First-principles data

We ran EAM (force field) on FePt₂Ni [#123] (sheared by +0.75% between the [100] and [001] axes) and found that its E(ε) − E(0) is 0.195 meV per atom and its shear stress component is 0.654 GPa.

When Fe₂CoNi [#99] (uniaxial [100] strain of -0.75%) is calculated with MACE-MPA-0 (machine-learned potential), the E(ε) − E(0) is 0.338 meV per atom and the longitudinal stress in uniaxial tension (+) or compression (−) is -1.274 GPa.